{"formula": "SiH3SiHSiH3/Si-covered δ-Ni2Si(100) (b < a < c, Ni-terminated, 13.4 Si/nm²)", "case": "in-plane cell area 1.05 nm²", "xc": "optB88-vdW//rev-vdW-DF2", "remark": "the same calculation in rev-vdW-DF2 missed its lab check on clean surfaces; the surface itself rearranges", "E_f (vs. SiH4(g), H2(g)) [eV]": -1.20}